Computed values

r2SCAN+rVV10 run on Y₄NiTe₃ (Cmmm) finished: stiffness coefficient c44 = 24.4 GPa, stiffness coefficient c55 = 61.5 GPa, stiffness coefficient c66 = 28.1 GPa
r2SCAN+rVV10 run on PCl₃ (Pnma) finished: stiffness coefficient c11 = 13.2 GPa, stiffness coefficient c12 = 5.4 GPa, stiffness coefficient c13 = 5.8 GPa, stiffness coefficient c22 = 18.9 GPa, stiffness coefficient c23 = 5.7 GPa, stiffness coefficient c33 = 15.9 GPa
r2SCAN run on Mg₂AlCr₃S₈ (R3̄m) finished: stiffness coefficient c11 = 147 GPa, stiffness coefficient c12 = 64.7 GPa, stiffness coefficient c13 = 52.5 GPa, stiffness coefficient c33 = 157 GPa, stiffness coefficient c44 = 32.9 GPa, stiffness coefficient c14 = 13.4 GPa
r2SCAN+rVV10 run on ZnInGaTeS₃ (P1) finished: stiffness coefficient c24 = -7.7 GPa, stiffness coefficient c25 = 0.4 GPa, stiffness coefficient c26 = 2.4 GPa, stiffness coefficient c34 = -6.4 GPa, stiffness coefficient c35 = -5.9 GPa, stiffness coefficient c36 = -1.3 GPa
r2SCAN+rVV10 run on BiMnSe2Br (Pnma) finished: stiffness coefficient c11 = 65.9 GPa, stiffness coefficient c12 = 30.0 GPa, stiffness coefficient c13 = 25.6 GPa, stiffness coefficient c22 = 82.7 GPa, stiffness coefficient c23 = 28.0 GPa, stiffness coefficient c33 = 57.2 GPa
r2SCAN run on LaAg4In2 (I4/mmm) finished: stiffness coefficient c11 = 135 GPa, stiffness coefficient c12 = 62.0 GPa, stiffness coefficient c13 = 45.9 GPa, stiffness coefficient c33 = 144 GPa, stiffness coefficient c44 = 23.7 GPa, stiffness coefficient c66 = 22.1 GPa
r2SCAN run on NaNS2O4F2 (P21/c) finished: stiffness coefficient c11 = 12.5 GPa, stiffness coefficient c12 = 7.0 GPa, stiffness coefficient c13 = 8.4 GPa, stiffness coefficient c22 = 26.6 GPa, stiffness coefficient c23 = 18.8 GPa, stiffness coefficient c33 = 23.6 GPa
r2SCAN run on OsSi₂ (C2/m) finished: stiffness coefficient c46 = 20.5 GPa
r2SCAN run on Cu6Zn2Ga (C2/m) finished: stiffness coefficient c11 = 210 GPa, stiffness coefficient c12 = 125 GPa, stiffness coefficient c13 = 92.0 GPa, stiffness coefficient c22 = 177 GPa, stiffness coefficient c23 = 119 GPa, stiffness coefficient c33 = 211 GPa
r2SCAN run on orthorhombic Ni₄B₃ finished: stiffness coefficient c44 = 143 GPa, stiffness coefficient c55 = 108 GPa, stiffness coefficient c66 = 153 GPa
r2SCAN run on BaMg₂CrN₄ (Pmn2₁) finished: stiffness coefficient c44 = 23.6 GPa, stiffness coefficient c55 = 56.7 GPa, stiffness coefficient c66 = 58.1 GPa
r2SCAN+rVV10 run on Sr₃GaP₃ (Cmce) finished: stiffness coefficient c44 = 31.9 GPa, stiffness coefficient c55 = 24.9 GPa, stiffness coefficient c66 = 26.6 GPa
r2SCAN+U run on LuFeO₃ orthoferrite finished: stiffness coefficient c44 = 83.4 GPa, stiffness coefficient c55 = 86.6 GPa, stiffness coefficient c66 = 118 GPa
r2SCAN run on Ba₂ZnGa₃ (Cm) finished: stiffness coefficient c44 = 32.1 GPa, stiffness coefficient c55 = 16.4 GPa, stiffness coefficient c66 = 28.9 GPa, stiffness coefficient c15 = 14.7 GPa, stiffness coefficient c25 = -4.6 GPa, stiffness coefficient c35 = 10.6 GPa
r2SCAN+rVV10 run on Ga₂Te₃ (Imm2) finished: stiffness coefficient c11 = 77.2 GPa, stiffness coefficient c12 = 6.2 GPa, stiffness coefficient c13 = 18.1 GPa, stiffness coefficient c22 = 65.1 GPa, stiffness coefficient c23 = 19.3 GPa, stiffness coefficient c33 = 43.5 GPa
r2SCAN run on ZrNi₂P₂ (I4/mmm) finished: stiffness coefficient c11 = 317 GPa, stiffness coefficient c12 = 94.5 GPa, stiffness coefficient c13 = 152 GPa, stiffness coefficient c33 = 271 GPa, stiffness coefficient c44 = 47.8 GPa, stiffness coefficient c66 = 76.5 GPa
r2SCAN run on La₂HfN₂Se₂ (I4/mmm) finished: stiffness coefficient c11 = 250 GPa, stiffness coefficient c12 = 101 GPa, stiffness coefficient c13 = 41.0 GPa, stiffness coefficient c33 = 130 GPa, stiffness coefficient c44 = 45.7 GPa, stiffness coefficient c66 = 110 GPa
r2SCAN run on SrPd₃Al₅ (Cmcm) finished: stiffness coefficient c11 = 145 GPa, stiffness coefficient c12 = 64.0 GPa, stiffness coefficient c13 = 74.2 GPa, stiffness coefficient c22 = 198 GPa, stiffness coefficient c23 = 49.2 GPa, stiffness coefficient c33 = 142 GPa
r2SCAN run on Sc7Cu2Te2 (Imm2) finished: stiffness coefficient c44 = 39.2 GPa, stiffness coefficient c55 = 43.5 GPa, stiffness coefficient c66 = 56.2 GPa
r2SCAN run on ThV₂O₇·2H₂O (P1̄) finished: stiffness coefficient c11 = 111 GPa, stiffness coefficient c12 = 30.1 GPa, stiffness coefficient c13 = 33.9 GPa, stiffness coefficient c22 = 133 GPa, stiffness coefficient c23 = 39.2 GPa, stiffness coefficient c33 = 104 GPa
r2SCAN run on Ba₃Er₂Cu₂PtO₁₀ (C2/m) finished: stiffness coefficient c11 = 245 GPa, stiffness coefficient c12 = 79.7 GPa, stiffness coefficient c13 = 90.4 GPa, stiffness coefficient c22 = 226 GPa, stiffness coefficient c23 = 64.6 GPa, stiffness coefficient c33 = 164 GPa
r2SCAN run on Sc₂Mg₃Hf₂ (Cmmm) (remark: elastically unstable) finished: stiffness coefficient c44 = -12.7 GPa, stiffness coefficient c55 = 28.3 GPa, stiffness coefficient c66 = 39.8 GPa
r2SCAN+rVV10 run on C6H15NO4 (C2) (remark: elastically unstable) finished: stiffness coefficient c11 = 36.4 GPa, stiffness coefficient c12 = 16.0 GPa, stiffness coefficient c13 = 8.9 GPa, stiffness coefficient c22 = 34.1 GPa, stiffness coefficient c23 = 9.6 GPa, stiffness coefficient c33 = 22.4 GPa
r2SCAN run on Ca₂Cu₂Al (C2/c) finished: stiffness coefficient c44 = 23.2 GPa, stiffness coefficient c55 = 33.7 GPa, stiffness coefficient c66 = 23.6 GPa, stiffness coefficient c15 = -9.0 GPa, stiffness coefficient c25 = -0.7 GPa, stiffness coefficient c35 = -1.9 GPa
r2SCAN run on CoFeN₂ (R3m) finished: stiffness coefficient c11 = 212 GPa, stiffness coefficient c12 = 97.1 GPa, stiffness coefficient c13 = 90.4 GPa, stiffness coefficient c33 = 234 GPa, stiffness coefficient c44 = 42.6 GPa, stiffness coefficient c14 = -18.7 GPa
r2SCAN run on NaZnP (P4/nmm) finished: stiffness coefficient c11 = 116 GPa, stiffness coefficient c12 = 18.5 GPa, stiffness coefficient c13 = 24.3 GPa, stiffness coefficient c33 = 82.2 GPa, stiffness coefficient c44 = 28.0 GPa, stiffness coefficient c66 = 19.1 GPa
r2SCAN run on W₂Mo₅ (C2/m) finished: stiffness coefficient c44 = 118 GPa, stiffness coefficient c55 = 136 GPa, stiffness coefficient c66 = 119 GPa, stiffness coefficient c15 = -24.5 GPa, stiffness coefficient c25 = 0.7 GPa, stiffness coefficient c35 = 24.6 GPa
r2SCAN run on Na4Cd2Si3O10 (C2/c) finished: stiffness coefficient c46 = 2.3 GPa
r2SCAN+rVV10 run on Ba₆AsSe₃S₂ (C2/m) finished: stiffness coefficient c44 = 22.7 GPa, stiffness coefficient c55 = 23.0 GPa, stiffness coefficient c66 = 24.1 GPa, stiffness coefficient c15 = -8.4 GPa, stiffness coefficient c25 = 10.8 GPa, stiffness coefficient c35 = -0.5 GPa
r2SCAN+U run on BaFe₂(PO₄)₂ (P1) finished: stiffness coefficient c45 = -1.7 GPa, stiffness coefficient c46 = 7.5 GPa, stiffness coefficient c56 = -4.5 GPa
r2SCAN run on Ba₂Sr₃In₆ (P6̄m2) finished: stiffness coefficient c11 = 52.6 GPa, stiffness coefficient c12 = 20.1 GPa, stiffness coefficient c13 = 16.8 GPa, stiffness coefficient c33 = 60.4 GPa, stiffness coefficient c44 = 12.2 GPa
r2SCAN+U run on CaCr₂O₆ (C2/m) finished: stiffness coefficient c11 = 42.8 GPa, stiffness coefficient c12 = 8.0 GPa, stiffness coefficient c13 = 27.1 GPa, stiffness coefficient c22 = 175 GPa, stiffness coefficient c23 = 40.5 GPa, stiffness coefficient c33 = 60.0 GPa